According to PBEsol, tetragonal Ta₂W₂Co (space group I4/mmm) (remark: not the ground state) has a magnetic moment per atom of 0.1 μB per atom.